DFT results

- pristine Ru(0001) against a methylated amorphous SiO2 model of SiOCH bearing 2.8 Si-CH3 and 1.4 OH groups per nm², initial uptake of (2,4-dimethylpentadienyl)(ethylcyclopentadienyl)ruthenium after the inhibitor trimethoxy(propyl)silane (100 Pa; a full layer wherever it stays), precursor supplied at 10 Pa: transition-state theory on r2SCAN+rVV10 (no better than guessing on published processes) (remark: this method missed its lab check on sticking probabilities; first steps on ideal surfaces, not a film's selectivity; one patch of a glass that a learned potential made; the limits are for a further step that takes 1 s or no time; the slab may have a lower form; this approach missed its lab check on selectivity; uptake on Ru(0001) may be too high; uptake on SiOCH may be too low) lower bound on log10 of the ratio of uptake rates, Ru(0001) to SiOCH, at 150 °C -5.9, upper estimate of log10 of the uptake rate on Ru(0001) relative to SiOCH at 150 °C -4.4